{"formula": "Ga4Br7", "sg": "R-3m", "xc": "PET-MAD-S 1.6 (machine-learned potential)", "wavenumber of the lowest-lying optical phonon at the Brillouin zone centre (negative if imaginary) [cm⁻¹]": -32.41}
{"formula": "BAlNSb", "sg": "Pmm2", "case": "at 12 GPa", "xc": "DFT (LDA)", "N(E) within ~0.2 eV of EF [states/eV per atom]": 0.203, "avg. Fermi velocity vF [10⁵ m/s]": 8.065}
{"formula": "In5P3As2", "sg": "I-4m2", "case": "+0.5% uniaxial strain along [100]", "xc": "GFN1-xTB (tight binding)", "cell volume per atom [Å³/atom]": 27.2}
{"formula": "HfWO5", "sg": "Pmn21", "case": "-1% biaxial strain in the (100) plane", "xc": "DFT-PBE", "calculated Eg [eV]": 0.82}